DFT results

Crystal & Symmetry & Case & Method & Remark & Result \\
\hline
V3HfS3Se5 & P3m1 & - & r2SCAN+SOC & - & D(E) averaged from about 0.4 eV below to about 0.4 eV above EF 0.504 states/eV per atom; largest on-site spin moment 1.408 μ_B; magnitude of the largest atomic orbital magnetic moment 0.030 μ_B \\
AlMo2Ti3 & P4/mmm & - & HSE06 & - & D(E) averaged from about 0.4 eV below to about 0.4 eV above EF 0.715 states/eV per atom \\
IrRhPt10 & I4/mmm & at 3 GPa & SG4 & - & D(E) averaged from about 0.4 eV below to about 0.4 eV above EF 1.441 states/eV per atom \\
A15 AuNb3 & - & - & BEEF-vdW & - & D(E) averaged from about 0.4 eV below to about 0.4 eV above EF 1.202 states/eV per atom \\
AuAg5 & Pmmm & - & HSE06 & - & D(E) averaged from about 0.4 eV below to about 0.4 eV above EF 0.223 states/eV per atom \\
Ca2AlSn3Ge4 & Cm & - & PBEsol & - & D(E) averaged from about 0.4 eV below to about 0.4 eV above EF 0.228 states/eV per atom; highest phonon frequency at q = 0 for the cell used in the calculation 241.8 cm⁻¹ \\
MoTeS4 & P2/m & - & LDA & - & D(E) averaged from about 0.4 eV below to about 0.4 eV above EF 0.693 states/eV per atom; largest on-site spin moment 0.000 μ_B \\
Sc2InLaTe2 & P4mm & - & PBEsol & - & D(E) averaged from about 0.4 eV below to about 0.4 eV above EF 0.951 states/eV per atom; highest phonon frequency at q = 0 for the cell used in the calculation 261.6 cm⁻¹ \\
MoNb7Ta4 & I4/mmm & - & PBEsol & - & D(E) averaged from about 0.4 eV below to about 0.4 eV above EF 1.263 states/eV per atom; highest phonon frequency at q = 0 for the cell used in the calculation 219.8 cm⁻¹; formation energy referenced to the P4/mmm phases of TaMo2 and TaNb2 0.283 meV/atom \\
YLuOs4Si4 & Cmmm & - & PBEsol & - & D(E) averaged from about 0.4 eV below to about 0.4 eV above EF 0.566 states/eV per atom; formation energy referenced to the I4/mmm phases of YOs2Si2 and LuOs2Si2 0.748 meV/atom; Voigt–Reuss–Hill shear modulus 86.99 GPa; Young's modulus (Voigt–Reuss–Hill average) 226.0 GPa; highest phonon frequency at q = 0 for the cell used in the calculation 454.6 cm⁻¹; Poisson's ratio νH in the Hill approximation 0.299 \\
MoW4Nb & Amm2 & - & vdW-DF3-opt2 & - & D(E) averaged from about 0.4 eV below to about 0.4 eV above EF 0.467 states/eV per atom \\
Y6Zn2Al3In & I4mm & - & r²SCAN & - & D(E) averaged from about 0.4 eV below to about 0.4 eV above EF 0.501 states/eV per atom; highest phonon frequency at q = 0 for the cell used in the calculation 264.2 cm⁻¹; formation energy referenced to the P4/mmm phases of Y3ZnAl2 and Y3ZnIn2 5.757 meV/atom \\
W2RuAl3 & P63/mmc & - & HSE12s+SOC & - & D(E) averaged from about 0.4 eV below to about 0.4 eV above EF 0.378 states/eV per atom \\
Pd2Ta & C2/m & - & mBEEF & - & D(E) averaged from about 0.4 eV below to about 0.4 eV above EF 0.556 states/eV per atom \\
Cu6RhAg3 & Pm & - & LDA & - & D(E) averaged from about 0.4 eV below to about 0.4 eV above EF 0.424 states/eV per atom; largest on-site spin moment 0.003 μ_B \\
Fe8Sb3As & I4mm & - & PBEsol & - & D(E) averaged from about 0.4 eV below to about 0.4 eV above EF 0.916 states/eV per atom; spin polarisation near the Fermi level -23.84 %; Voigt–Reuss–Hill shear modulus 35.79 GPa; Young's modulus (Voigt–Reuss–Hill average) 95.51 GPa; highest phonon frequency at q = 0 for the cell used in the calculation 289.3 cm⁻¹; largest on-site spin moment 2.479 μ_B \\
Sn3VSe8 & P2/m & - & HSE06+D3(BJ) & doubtful: it relaxed to a cell whose proportions differ from the given one's by over 8% & D(E) averaged from about 0.4 eV below to about 0.4 eV above EF 0.265 states/eV per atom; spin polarisation near the Fermi level 25.19 %; largest on-site spin moment 1.868 μ_B \\
KSe4S4 & I-4 & - & HSE06 & - & D(E) averaged from about 0.4 eV below to about 0.4 eV above EF 0.376 states/eV per atom; highest phonon frequency at q = 0 for the cell used in the calculation 473.5 cm⁻¹ \\
HgSn2PbTe4 & P2/m & - & LDA & - & D(E) averaged from about 0.4 eV below to about 0.4 eV above EF 0.354 states/eV per atom \\
FeMn2CrZr2 & C2/m & - & PBEsol+SOC & doubtful & D(E) averaged from about 0.4 eV below to about 0.4 eV above EF 1.016 states/eV per atom; largest on-site spin moment 1.988 μ_B; magnitude of the largest atomic orbital magnetic moment 0.038 μ_B \\
GaAl6N3As4 & R3m & on the lattice of GaAl6N3P4 & r²SCAN & - & D(E) averaged from about 0.4 eV below to about 0.4 eV above EF 0.066 states/eV per atom \\
SrCaAg2Cu2Si4 & C222 & - & r²SCAN & - & D(E) averaged from about 0.4 eV below to about 0.4 eV above EF 0.306 states/eV per atom; highest phonon frequency at q = 0 for the cell used in the calculation 408.6 cm⁻¹; formation energy referenced to the I-4m2 phases of SrAgCuSi2 and CaAgCuSi2 4.819 meV/atom \\
LaPdInGa2 & F222 & - & PBEsol & - & D(E) averaged from about 0.4 eV below to about 0.4 eV above EF 0.472 states/eV per atom \\
Sc2Ni5RhB4 & Cmmm & - & r2SCAN-L & - & D(E) averaged from about 0.4 eV below to about 0.4 eV above EF 0.525 states/eV per atom \\